Simulation summary

| Formula | Space group | Case | Method | Theoretical bandgap [eV] |
|---|---|---|---|---|
| Ir3Zn2 | #166 | (10-11) surface plane, t_film = 4.7 Å | GGA-PBEsol | 0.00 |